PBEsol gives an isolated Al adatom on Ti(0001) under 3% biaxial tensile strain a nearest-neighbor Ti distance at the saddle point of the minimum-barrier hop of 2.54 angstrom, an adatom z coordinate at the saddle point of the easiest hop, with the clean surface's topmost atom at z = 0 of 1.94 angstrom and a size of the adatom's Hirshfeld spin moment at the activated state of the easiest hop of 0.01 μB.